Relaxed structures from a DFT study of Ir on Ga's site in InGaAs2 (P-4m2)

They can include metastable forms and reference structures, such as a clean host or a free molecule. Learned potentials proposed many of the starting structures, and made any amorphous part.

A periodic cell (As128Ga63In64Ir, charge +1, net moment 1 μB), relaxed in DD-r2SCAN (8% exact exchange):
256
Lattice="-16.5781 0 11.8196 16.5781 0 11.8196 0 16.5781 -11.8196" pbc="T T T"
In 0.024 16.569 -11.789
As -0.005 14.482 -10.224
As 2.072 16.562 -7.616
As -2.076 16.565 -7.503
In -0.007 12.422 -5.912
In -4.154 16.575 -5.902
In 8.297 16.575 -5.902
As 0.001 6.213 -4.312
As -4.147 10.359 -4.316
As -0.002 10.356 -4.314
As 4.145 10.356 -4.314
As -8.299 14.512 -4.305
As -4.15 14.502 -4.315
As 0.009 14.506 -4.332
As 4.134 14.506 -4.332
As 8.293 14.503 -4.315
Ga 2.072 6.223 -2.953
Ga -6.217 10.361 -2.955
Ga -2.076 10.365 -2.958
Ga 2.072 10.366 -2.958
Ga -6.224 14.506 -2.95
Ga -2.074 14.515 -2.965
Ga 2.072 14.508 -2.958
Ga 6.217 14.515 -2.965
Ga 10.367 14.506 -2.95
Ga -2.06 6.215 -2.942
Ga -10.374 14.508 -2.942
As -2.079 8.294 -1.595
As 2.072 8.295 -1.595
As -6.216 12.433 -1.594
As -2.069 12.441 -1.603
As 2.072 12.438 -1.598
As 6.212 12.441 -1.603
In -4.144 4.148 0.007
In 0.024 4.154 0.031
In 4.12 4.154 0.031
In -4.149 8.293 0.001
In -0.005 8.308 -0.011
In 4.148 8.308 -0.011
In 8.292 8.293 0.001
In -8.286 12.429 0.001
In -4.141 12.438 -0.004
In -0.001 12.442 -0.004
In 4.145 12.442 -0.004
In 8.285 12.438 -0.004
In 12.429 12.429 0.001
In -12.458 16.569 0.031
In -8.291 16.575 0.006
In 12.434 16.575 0.007
As -4.117 2.072 1.598
As -8.294 6.214 1.592
As -4.15 6.221 1.595
As -0.005 6.24 1.596
As 4.149 6.24 1.596
As 8.294 6.221 1.595
As -12.433 10.351 1.593
As -8.29 10.356 1.593
As -4.145 10.366 1.593
As -0.002 10.372 1.593
As 4.145 10.372 1.593
As 8.288 10.366 1.593
As 12.433 10.356 1.593
As -12.43 14.482 1.596
As -8.284 14.501 1.595
As -4.141 14.508 1.592
As 0 14.511 1.592
As 4.143 14.511 1.592
As 8.285 14.508 1.592
As 12.428 14.501 1.595
As 0.109 2.072 1.682
As 4.035 2.072 1.682
Ga 2.072 6.302 2.933
Ga 2.072 10.392 2.948
Ga -14.506 14.42 2.933
Ga -6.205 2.072 2.963
Ga -2.062 2.072 2.995
Ir 2.072 2.072 3.043
Ga 6.206 2.072 2.995
Ga -6.223 6.218 2.955
Ga -2.08 6.232 2.953
Ga 6.224 6.232 2.953
Ga -10.36 10.353 2.954
Ga -6.217 10.361 2.955
Ga -2.075 10.369 2.954
Ga 6.218 10.369 2.954
Ga 10.361 10.361 2.955
Ga -10.355 14.491 2.953
Ga -6.212 14.504 2.955
Ga -2.071 14.509 2.954
Ga 2.072 14.517 2.952
Ga 6.214 14.509 2.954
Ga 10.355 14.504 2.955
Ga 14.498 14.491 2.953
As 2.072 4.161 4.204
As -6.219 4.146 4.317
As -2.076 4.157 4.317
As 6.22 4.157 4.317
As -10.362 8.283 4.316
As -6.223 8.288 4.317
As -2.078 8.297 4.316
As 2.072 8.334 4.326
As 6.221 8.297 4.316
As 10.366 8.288 4.317
As -14.507 12.388 4.325
As -10.357 12.425 4.316
As -6.212 12.435 4.317
As -2.073 12.439 4.316
As 6.216 12.439 4.316
As 10.355 12.434 4.317
As 14.5 12.425 4.316
As 2.072 12.452 4.318
As -10.358 16.565 4.316
In -8.294 0.002 5.915
In 0.005 0.002 5.888
In 4.139 0.002 5.888
In -12.435 4.142 5.912
In -8.294 4.142 5.915
In -4.154 4.147 5.918
In 0.005 4.143 5.888
In 4.139 4.143 5.888
In 8.298 4.147 5.918
In 12.437 4.142 5.915
In -12.433 8.285 5.91
In -8.295 8.284 5.915
In -4.151 8.292 5.909
In -0.007 8.301 5.908
In 4.15 8.301 5.908
In 8.294 8.292 5.909
In 12.438 8.283 5.915
In 16.577 8.285 5.91
In -12.428 12.422 5.908
In -8.284 12.431 5.909
In -4.14 12.439 5.915
In -0.002 12.438 5.91
In 4.145 12.438 5.91
In 8.283 12.439 5.915
In 12.427 12.43 5.909
As -12.437 2.072 7.51
As -8.298 2.072 7.514
As -4.15 2.072 7.504
As 0.01 2.072 7.481
As 4.134 2.072 7.481
As 8.293 2.072 7.504
As 12.441 2.072 7.514
As -12.436 6.213 7.508
As -8.299 6.21 7.514
As -4.15 6.22 7.505
As 0.009 6.217 7.488
As 4.134 6.217 7.488
As 8.294 6.22 7.505
As 12.442 6.21 7.514
As -8.288 10.359 7.503
As -4.147 10.363 7.503
As -0.002 10.367 7.505
As 4.146 10.366 7.505
As 8.29 10.363 7.503
As -4.136 14.513 7.514
As 0.001 14.51 7.508
As 4.142 14.51 7.508
Ga -14.506 2.072 8.871
Ga -10.372 2.072 8.877
Ga -6.224 2.072 8.87
Ga -2.073 2.072 8.853
Ga 2.072 2.072 8.858
Ga 6.216 2.072 8.853
Ga 10.367 2.072 8.87
Ga 14.515 2.072 8.877
Ga -10.374 6.215 8.877
Ga -6.224 6.217 8.869
Ga -2.074 6.208 8.854
Ga 2.072 6.214 8.861
Ga 6.217 6.207 8.855
Ga 10.367 6.217 8.869
Ga -10.359 10.365 8.861
Ga -6.217 10.361 8.865
Ga -2.076 10.358 8.861
Ga 2.072 10.357 8.861
Ga 6.219 10.358 8.861
Ga -2.061 14.508 8.878
Ga 2.072 14.5 8.866
As -6.22 0.001 10.229
As -2.07 0.005 10.218
As 2.072 0.003 10.219
As 6.213 0.005 10.218
As 10.363 0.001 10.229
As -14.506 4.145 10.233
As -6.22 4.143 10.229
As -2.07 4.14 10.218
As 2.072 4.142 10.219
As 6.213 4.14 10.218
As 10.363 4.143 10.229
As -10.356 8.294 10.224
As -6.216 8.29 10.225
As -2.069 8.281 10.216
As 2.072 8.285 10.221
As 6.212 8.281 10.216
As 10.359 8.29 10.226
As -6.219 12.433 10.225
As -2.079 12.429 10.224
As 2.072 12.428 10.224
As 6.222 12.429 10.224
As -10.376 0.009 10.251
As -10.376 4.135 10.251
As 14.52 4.135 10.252
In -4.143 0.002 11.817
In 0 0.003 11.816
In 4.143 0.003 11.816
In 8.287 0.002 11.817
In -8.291 4.148 11.826
In -4.143 4.142 11.817
In 0 4.141 11.816
In 4.143 4.141 11.816
In 8.287 4.142 11.817
In -4.141 8.284 11.815
In -0.001 8.28 11.815
In 4.145 8.28 11.815
In 8.285 8.284 11.815
In -0.005 12.414 11.809
In 4.148 12.414 11.809
As -8.317 2.072 13.417
As -4.156 2.072 13.414
As -0.004 2.072 13.413
As 4.147 2.072 13.413
As 8.299 2.072 13.414
As -4.141 6.214 13.411
As 0 6.211 13.412
As 4.143 6.211 13.412
As -0.002 10.351 13.412
Ga -6.229 2.072 14.783
Ga -2.078 2.072 14.776
Ga 2.072 2.072 14.774
Ga 6.221 2.072 14.776
Ga -6.212 6.218 14.774
Ga -2.071 6.213 14.773
Ga 2.072 6.206 14.772
Ga 6.214 6.213 14.773
Ga 2.072 10.331 14.768
Ga -2.075 10.353 14.773
As -6.216 -0.001 16.137
As -2.073 0.002 16.136
As 2.072 0.005 16.137
As 6.216 0.002 16.136
As 10.359 -0.001 16.137
As -6.216 4.146 16.137
As -2.073 4.143 16.136
As 2.072 4.14 16.137
As 6.216 4.143 16.136
As -2.073 8.283 16.136
As 2.072 8.271 16.137
In -4.141 0.003 17.735
In 0 0.003 17.731
In 4.144 0.003 17.731
In 0 4.142 17.731
As 0.002 2.072 19.329
As -2.059 0.009 22.071
As 2.072 -0.001 22.052

A periodic cell (As128Ga63In64Ir, net moment 2 μB), relaxed in DD-r2SCAN (8% exact exchange):
256
Lattice="-16.5781 0 11.8196 16.5781 0 11.8196 0 16.5781 -11.8196" pbc="T T T"
As -0.006 14.486 -10.221
As -2.093 16.572 -7.508
In 0.002 8.279 -5.902
In -0.004 12.426 -5.911
In -4.157 16.573 -5.906
As 0.005 6.21 -4.3
As -4.146 10.36 -4.317
As -0.001 10.357 -4.314
As 4.145 10.357 -4.314
As -8.297 14.51 -4.305
As -4.149 14.501 -4.316
As 0.007 14.517 -4.343
As 4.137 14.517 -4.343
As 8.293 14.501 -4.316
Ga -6.217 10.361 -2.955
Ga -2.075 10.363 -2.957
Ga 2.072 10.361 -2.955
Ga 6.218 10.363 -2.957
Ga -6.219 14.504 -2.952
Ga -2.067 14.514 -2.971
Ga 2.072 14.51 -2.972
Ga 6.21 14.514 -2.971
Ga 10.363 14.504 -2.952
Ga -2.065 6.211 -2.938
Ga 2.072 6.206 -2.927
Ga -10.37 14.512 -2.938
As -2.077 8.294 -1.593
As 2.072 8.293 -1.588
As -6.216 12.432 -1.593
As -2.068 12.442 -1.605
As 2.072 12.44 -1.603
As 6.212 12.442 -1.605
In -4.153 4.148 0.002
In -4.148 8.293 0.003
In -0.006 8.301 -0.003
In 4.149 8.301 -0.003
In 8.292 8.293 0.003
In -8.286 12.43 0.003
In -4.139 12.438 -0.004
In 0.001 12.442 -0.006
In 4.143 12.442 -0.006
In 8.283 12.438 -0.004
In 12.43 12.43 0.003
In -8.281 16.575 0.002
In 12.425 16.575 0.002
In 0.003 0.018 0.059
In 0.003 4.127 0.059
In 4.14 4.127 0.059
As -4.183 2.072 1.589
As -8.298 6.213 1.591
As -4.153 6.221 1.595
As -0.006 6.237 1.598
As 4.15 6.237 1.598
As 8.297 6.22 1.595
As -12.434 10.35 1.593
As -8.291 10.355 1.594
As -4.143 10.367 1.594
As -0.001 10.373 1.593
As 4.144 10.373 1.593
As 8.287 10.367 1.594
As 12.435 10.355 1.594
As -12.428 14.486 1.598
As -8.282 14.502 1.595
As -4.137 14.51 1.591
As 0.002 14.514 1.59
As 4.141 14.514 1.59
As 8.28 14.51 1.591
As 12.425 14.502 1.595
As 0.005 2.072 1.717
As 4.138 2.072 1.717
Ga 2.072 6.275 2.946
Ga -14.506 14.447 2.946
Ga -2.131 2.072 2.965
Ir 2.072 2.072 2.955
Ga -6.226 6.216 2.954
Ga -2.08 6.225 2.955
Ga 6.224 6.225 2.955
Ga -10.363 10.353 2.956
Ga -6.217 10.361 2.955
Ga -2.072 10.37 2.957
Ga 2.072 10.388 2.953
Ga 6.215 10.37 2.956
Ga 10.361 10.361 2.955
Ga -10.354 14.498 2.955
Ga -6.209 14.507 2.954
Ga -2.067 14.512 2.955
Ga 2.072 14.519 2.954
Ga 6.21 14.512 2.955
Ga 10.352 14.507 2.954
Ga 14.498 14.498 2.955
As 2.072 0.006 4.194
As 2.072 4.139 4.194
As -6.229 4.145 4.317
As -2.093 4.15 4.312
As 6.237 4.15 4.312
As -10.366 8.281 4.319
As -6.223 8.288 4.316
As -2.076 8.297 4.315
As 2.072 8.327 4.322
As 6.22 8.297 4.315
As 10.367 8.287 4.316
As -14.506 12.396 4.322
As -10.358 12.426 4.315
As -6.211 12.435 4.316
As -2.069 12.442 4.319
As 6.212 12.442 4.319
As 10.355 12.435 4.316
As 14.502 12.426 4.315
As 2.072 12.453 4.32
As -10.342 16.572 4.312
In -8.298 0.001 5.916
In 0.017 0.004 5.851
In 4.126 0.004 5.851
In -12.438 4.14 5.922
In -8.298 4.143 5.916
In -4.157 4.15 5.913
In 0.017 4.141 5.851
In 4.126 4.141 5.851
In 8.3 4.15 5.913
In 12.441 4.143 5.916
In -12.436 8.279 5.918
In -8.294 8.283 5.915
In -4.149 8.292 5.907
In -0.004 8.297 5.908
In 4.147 8.297 5.908
In 8.292 8.292 5.907
In 12.438 8.283 5.915
In -12.431 12.426 5.908
In -8.286 12.43 5.907
In -4.14 12.44 5.915
In 0.001 12.444 5.918
In 4.142 12.444 5.918
In 8.284 12.44 5.915
In 12.429 12.43 5.907
In -8.278 16.573 5.913
As -12.439 2.072 7.523
As -8.296 2.072 7.514
As -4.149 2.072 7.499
As 0.009 2.072 7.46
As 4.135 2.072 7.46
As 8.292 2.072 7.499
As 12.439 2.072 7.514
As -12.44 6.21 7.52
As -8.297 6.212 7.515
As -4.149 6.222 7.503
As 0.007 6.206 7.477
As 4.137 6.206 7.477
As 8.293 6.222 7.503
As 12.441 6.212 7.515
As -8.288 10.36 7.503
As -4.147 10.363 7.503
As -0.001 10.366 7.505
As 4.145 10.366 7.506
As 8.29 10.363 7.503
As -4.137 14.511 7.515
As 0.005 14.513 7.52
As 4.138 14.513 7.52
Ga -2.062 2.072 8.838
Ga 2.072 2.072 8.834
Ga 6.206 2.072 8.838
Ga -2.067 6.209 8.848
Ga 2.072 6.213 8.848
Ga 6.21 6.209 8.848
Ga -14.506 2.072 8.896
Ga -10.365 2.072 8.882
Ga -6.217 2.072 8.865
Ga 10.361 2.072 8.865
Ga 14.509 2.072 8.882
Ga -10.37 6.211 8.882
Ga -6.219 6.219 8.867
Ga 10.363 6.219 8.867
Ga -6.217 10.361 8.865
Ga -2.075 10.36 8.863
Ga 2.072 10.361 8.864
Ga 6.218 10.36 8.863
Ga -2.065 14.512 8.882
Ga 2.072 14.516 8.892
As -6.212 -0.001 10.224
As -2.066 0.006 10.21
As 2.072 0.005 10.207
As 6.209 0.006 10.21
As 10.356 -0.001 10.224
As -6.212 4.146 10.224
As -2.066 4.139 10.21
As 2.072 4.14 10.207
As 6.209 4.139 10.21
As 10.356 4.145 10.224
As -10.357 8.294 10.226
As -6.215 8.291 10.227
As -2.068 8.281 10.215
As 2.072 8.283 10.216
As 6.212 8.281 10.215
As 10.359 8.291 10.227
As -6.219 12.432 10.227
As -2.078 12.429 10.226
As 2.072 12.43 10.231
As 6.221 12.429 10.226
As -10.372 0.008 10.253
As -14.506 4.135 10.27
As -10.372 4.137 10.253
As 14.516 4.137 10.253
In -4.135 0.002 11.812
In 0.004 0.004 11.808
In 4.139 0.004 11.808
In 8.278 0.002 11.812
In -8.281 4.148 11.821
In -4.135 4.143 11.812
In 0.004 4.141 11.808
In 4.139 4.141 11.808
In 8.278 4.143 11.812
In -4.139 8.284 11.815
In 0.001 8.281 11.813
In 4.143 8.281 11.814
In 8.282 8.284 11.815
In -0.006 12.422 11.817
In 4.149 12.422 11.817
In -12.438 0.018 11.878
As -8.252 2.072 13.408
As -4.126 2.072 13.41
As 0.006 2.072 13.408
As 4.138 2.072 13.408
As 8.269 2.072 13.41
As -4.137 6.213 13.411
As 0.002 6.209 13.409
As 4.141 6.209 13.409
As -0.001 10.35 13.412
Ga -10.303 2.072 14.784
Ga -6.191 2.072 14.777
Ga -2.06 2.072 14.776
Ga 2.072 2.072 14.775
Ga 6.203 2.072 14.776
Ga 10.334 2.072 14.777
Ga -6.209 6.216 14.773
Ga -2.067 6.211 14.775
Ga 2.072 6.204 14.774
Ga 6.21 6.211 14.775
Ga 2.072 10.335 14.773
Ga -2.072 10.353 14.776
As -6.206 0 16.137
As -2.065 0.003 16.14
As 2.072 0.006 16.141
As 6.209 0.003 16.14
As 10.349 0 16.137
As -6.206 4.145 16.137
As -2.065 4.142 16.14
As 2.072 4.139 16.141
As 6.209 4.142 16.14
As -2.069 8.281 16.139
As 2.072 8.27 16.139
In -4.137 0.001 17.736
In 0.003 0.005 17.741
In 4.141 0.005 17.741
In 0.003 4.14 17.741
As 0.004 2.072 19.343
As -2.062 0.008 22.073
As 2.072 0.009 22.09

A periodic cell (As128Ga63In64Ir, charge +2), relaxed in r2SCAN:
256
Lattice="-16.6122 0 11.8448 16.6122 0 11.8448 0 16.6122 -11.8448" pbc="T T T"
As -0.01 14.529 -10.248
As -2.083 16.602 -7.519
In -0.006 12.456 -5.928
In -4.169 16.61 -5.907
In 8.321 16.61 -5.907
As 0.001 6.229 -4.327
As -4.155 10.381 -4.323
As 0 10.383 -4.326
As 4.152 10.383 -4.326
As -8.314 14.54 -4.316
As -4.158 14.531 -4.321
As 0.009 14.536 -4.334
As 4.143 14.536 -4.334
As 8.31 14.531 -4.321
Ga -2.065 6.235 -2.956
Ga 2.076 6.243 -2.971
Ga -6.23 10.382 -2.961
Ga -2.078 10.39 -2.966
Ga 2.076 10.392 -2.968
Ga 6.23 10.39 -2.966
Ga -6.238 14.534 -2.956
Ga -2.082 14.547 -2.965
Ga 2.076 14.542 -2.959
Ga 6.234 14.547 -2.965
Ga 10.39 14.534 -2.955
As -2.082 8.311 -1.601
As 2.076 8.311 -1.603
As -6.228 12.458 -1.599
As -2.072 12.467 -1.605
As 2.076 12.463 -1.601
As 6.224 12.466 -1.605
In -4.157 4.159 0.006
In 0.014 4.171 -0.003
In 4.138 4.172 -0.003
In -4.157 8.312 -0.001
In -0.003 8.321 -0.015
In 4.155 8.321 -0.015
In 8.309 8.312 -0.001
In -8.303 12.453 -0.001
In -4.151 12.464 -0.004
In 0 12.463 -0.003
In 4.152 12.463 -0.003
In 8.303 12.464 -0.004
In 12.455 12.453 -0.001
In -12.474 16.593 -0.003
In -8.303 16.606 0.006
In 12.455 16.606 0.006
As -4.141 2.076 1.597
As -8.309 6.23 1.599
As -4.159 6.235 1.598
As -0.01 6.236 1.597
As 4.163 6.236 1.597
As 8.311 6.235 1.598
As -12.457 10.382 1.598
As -8.306 10.378 1.596
As -4.154 10.387 1.596
As -0.003 10.383 1.598
As 4.155 10.383 1.598
As 8.306 10.387 1.596
As 12.458 10.378 1.596
As -12.45 14.529 1.597
As -8.301 14.53 1.598
As -4.152 14.535 1.599
As -0.001 14.534 1.601
As 4.153 14.534 1.601
As 8.304 14.535 1.599
As 12.453 14.53 1.598
As 0.079 2.076 1.674
As 4.074 2.076 1.673
Ga 2.076 6.248 2.919
Ga 2.076 10.379 2.949
Ga -14.536 14.516 2.919
Ga -6.226 2.076 2.974
Ga -2.096 2.076 3.004
Ir 2.077 2.076 2.962
Ga 6.249 2.076 3.004
Ga -10.383 6.23 2.962
Ga -6.235 6.234 2.963
Ga -2.091 6.243 2.961
Ga 6.243 6.243 2.961
Ga 10.387 6.234 2.963
Ga -10.379 10.378 2.96
Ga -6.23 10.383 2.962
Ga -2.081 10.387 2.96
Ga 6.233 10.387 2.96
Ga 10.382 10.382 2.962
Ga 14.531 10.378 2.96
Ga -10.37 14.522 2.961
Ga -6.225 14.531 2.963
Ga -2.078 14.535 2.962
Ga 2.076 14.531 2.958
Ga 6.229 14.535 2.962
Ga 10.377 14.531 2.963
Ga 14.522 14.522 2.961
As 2.076 0.079 4.25
As 2.076 4.074 4.25
As -6.23 4.155 4.325
As -2.083 4.163 4.326
As 6.235 4.163 4.326
As -10.382 8.304 4.324
As -6.234 8.306 4.327
As -2.083 8.312 4.325
As 2.076 8.293 4.326
As 6.235 8.311 4.325
As 10.386 8.306 4.327
As -14.536 12.472 4.326
As -10.377 12.453 4.325
As -6.226 12.459 4.327
As -2.078 12.461 4.324
As 2.076 12.45 4.323
As 6.23 12.461 4.324
As 10.378 12.459 4.327
As 14.529 12.453 4.325
As -10.377 16.602 4.326
As -6.23 16.61 4.325
As 2.076 16.609 4.321
As 10.382 16.61 4.325
In -8.311 0 5.926
In -0.019 0.015 5.926
In 4.171 0.015 5.926
In -0.019 4.138 5.926
In 4.171 4.138 5.926
In -8.311 4.153 5.926
In -4.169 4.155 5.938
In 8.321 4.155 5.938
In 12.463 4.153 5.926
In -12.459 8.309 5.918
In -8.311 8.304 5.927
In -4.16 8.31 5.924
In -0.006 8.309 5.917
In 4.158 8.309 5.917
In 8.312 8.31 5.924
In 12.463 8.304 5.927
In 16.611 8.309 5.918
In -12.454 12.456 5.917
In -8.301 12.455 5.924
In -4.149 12.461 5.927
In -0.001 12.456 5.918
In 4.153 12.456 5.918
In 8.301 12.461 5.927
In 12.453 12.455 5.924
As -12.46 2.076 7.517
As -8.311 2.076 7.524
As -4.159 2.076 7.526
As 0.002 2.076 7.529
As 4.151 2.076 7.529
As 8.311 2.076 7.526
As 12.463 2.076 7.524
As -12.461 6.229 7.518
As -8.314 6.225 7.528
As -4.158 6.234 7.524
As 0.009 6.229 7.51
As 4.143 6.229 7.51
As 8.31 6.234 7.524
As 12.466 6.225 7.529
As -8.306 10.381 7.522
As -4.155 10.384 7.522
As 0 10.382 7.519
As 4.152 10.382 7.519
As 8.307 10.384 7.522
As -4.146 14.54 7.529
As 0.001 14.536 7.518
As 4.151 14.535 7.518
Ga -10.39 2.076 8.882
Ga -6.24 2.076 8.891
Ga -2.091 2.076 8.894
Ga 2.076 2.076 8.898
Ga 6.243 2.076 8.895
Ga 10.392 2.076 8.892
Ga -10.395 6.235 8.888
Ga -6.238 6.231 8.889
Ga -2.082 6.217 8.879
Ga 2.076 6.223 8.886
Ga 6.234 6.218 8.88
Ga 10.39 6.231 8.89
Ga -6.23 10.382 8.884
Ga -2.078 10.375 8.878
Ga 2.076 10.373 8.877
Ga 6.23 10.375 8.879
Ga -2.065 14.53 8.888
Ga 2.076 14.522 8.873
Ga 6.217 14.53 8.888
As -6.231 0 10.249
As -2.077 0.002 10.25
As 6.229 0.002 10.25
As 10.383 0 10.249
As -14.536 4.151 10.239
As -6.231 4.153 10.249
As -2.077 4.151 10.25
As 6.229 4.151 10.25
As 10.383 4.153 10.249
As -10.378 8.311 10.244
As -6.228 8.307 10.246
As -2.072 8.298 10.239
As 2.076 8.302 10.244
As 6.224 8.298 10.24
As 10.38 8.307 10.246
As -6.232 12.458 10.246
As -2.082 12.454 10.244
As 2.076 12.454 10.242
As 6.234 12.454 10.244
As -10.383 0.009 10.257
As 2.076 0 10.251
As -10.383 4.143 10.257
As 14.536 4.143 10.258
As 2.076 4.152 10.251
In -4.157 -0.001 11.85
In -0.001 0 11.85
In 8.309 -0.001 11.85
In -4.157 4.153 11.85
In -0.001 4.153 11.85
In 4.153 4.153 11.85
In 8.309 4.153 11.85
In -4.151 8.301 11.841
In -0.001 8.302 11.842
In 4.152 8.302 11.842
In 8.303 8.301 11.841
In -0.003 12.444 11.83
In 4.155 12.444 11.83
In 0.014 16.594 11.842
In 4.153 0 11.85
In -8.303 4.159 11.851
As -8.319 2.076 13.442
As -4.162 2.076 13.445
As -0.004 2.076 13.447
As 4.156 2.076 13.447
As 8.314 2.076 13.445
As -4.152 6.23 13.444
As -0.001 6.231 13.446
As 4.153 6.231 13.446
As -0.003 10.382 13.443
Ga -6.234 2.076 14.819
Ga -2.082 2.076 14.81
Ga 2.076 2.076 14.807
Ga 6.234 2.076 14.81
Ga -2.077 6.23 14.806
Ga 2.076 6.234 14.802
Ga 2.076 10.386 14.794
As -2.079 0 16.167
As 6.231 -0.001 16.167
As -6.23 4.155 16.17
As -2.079 4.153 16.167
As 2.076 4.156 16.166
As 6.231 4.153 16.167
As -2.078 8.304 16.169
As 2.076 8.315 16.168
In -4.149 0 17.771
In -0.001 -0.001 17.763
In 4.153 -0.001 17.763
In -0.001 4.154 17.763
In 4.153 4.154 17.763
As 0 2.076 19.362
Ga -2.07 2.076 20.727
Ga 2.076 2.076 20.715
As -2.077 0.009 22.102
As 2.076 0.002 22.084
